DFT results

the reactant complex of the gas-phase ligand exchange MoI4 + Si2H6 → MoHI3 + SiH3SiH2I, triplet by ωB97X-D3(BJ) → ΔS(298 K, 1 bar) relative to separated reactants -125.1 J/(mol K), sum of Hirshfeld atomic charges Σq over the fragment from reactant 1 0.10 e, integrated spin density on the atoms of reactant 1 1.99
AB-type Ru-on-Ru(0001) thermal ALD (A = Ru(acac)3, B = N2H4), doses: 10 Pa for 2 s then 100 Pa for 10 s, with 5 s purges, acac: acetylacetonate by a mean-field microkinetic model on r2SCAN+rVV10//rev-vdW-DF2 (worse than guessing on published processes) (remark: this model missed its lab check; the model has no sink for the precursor's carbon, so any that stays limits growth; self-limited growth, with solid C favoured) → net Ru gain per ALD cycle at a substrate temperature of 300 °C 0.39 atoms/nm²
oxygen at an asymmetric Σ75 (3 -4 0)/(2 -11 10) grain boundary with a misorientation of 52.2° in CsCl-type RuAl, lowest-energy decoration found, 1.5 solute atoms per nm² by r2SCAN + Landauer transport (remark: this method missed its lab check on pure metals' clean boundaries) → excess specific resistance relative to the clean boundary 0.17 fΩ m², specific resistance 1.51 fΩ m², mean electron reflection probability for incidence from the (3 -4 0) grain 67.2 %, mean electron reflection probability for incidence from the (2 -11 10) grain 67.3 %, Landauer conductance per unit cross-sectional area 0.4452 ×10¹⁵ S/m²
single Si adatom on bare Si(100), with buckled dimers (p(2×2)) by r2SCAN+rVV10 (remark: probably depends on the cell's size) → shortest distance to an Si atom at the transition state of the lowest-barrier hop 2.32 angstrom, saddle-point height over the outermost atom of the clean surface, lowest-energy hopping path 0.92 angstrom, net Bader charge at the saddle point of the lowest-energy hopping path 0.11 e, magnitude of the adatom's Hirshfeld magnetic moment (spin only) at the easiest hop's transition state 0.29 Bohr magnetons